Computed values

At the PBEsol level, a sulfur-vacancy complex in C in Fd3̄m, cubic (in the energetically most favorable arrangement on its migration route) (remark: the same calculation in r2SCAN missed its lab check) shows an Ω_rel at q = 0 of 1.2 Å3.
According to HSE06, the complex formed by gallium substituting for indium and gallium substituting for indium in cubic In₂O₃ (energetically preferred configuration in each charge state) (remark: not checked against measurements) has a relaxation volume (charge state +1, electron reservoir at the VBM) of -13.6 Å3 and a ΔV_rel (q = +1, EF = EC) of -7.6 Å3.
At the DD-r2SCAN level, the complex formed by carbon substituting for nitrogen and beryllium substituting for boron in BN in F4̄3m, cubic (energetically preferred configuration in each charge state) (remark: not checked against measurements) shows an Ω_rel at q = 0 of 5.0 Å3, a dE_f/dε for biaxial strain in the (001) plane, tension positive, q = 0 of -201 meV/%, a rate of change of the formation energy with uniaxial-stress tensile strain along [110], q = 0, lowest value over orientations of -130 meV/% and a maximum ∂E_form/∂ε over orientations, uniaxial tension along [110] with lateral relaxation, charge state 0 of -73 meV/%.
According to HSE06, the complex formed by titanium substituting for silicon and beryllium substituting for silicon in 4H-SiC in P6₃mc, hexagonal (energetically preferred configuration in each charge state) (remark: not checked against measurements) has a relaxation volume (charge state -2, electron reservoir at the VBM) of 4.3 Å3, a ΔV_rel (q = -2, EF = EC) of 3.6 Å3, a rate of change of the formation energy with equibiaxial tensile strain in (001), charge -2, Fermi level at the top of the valence band of -118 meV/%, a strain derivative of the defect formation energy for uniaxial stress along [100] (tensile strain positive), charge state -2, EF at the VBM, minimum over defect orientations of -57 meV/% and a maximum strain derivative of the defect formation energy over orientations, uniaxial tension along [100], charge state -2, Fermi level at the VBM of -42 meV/%.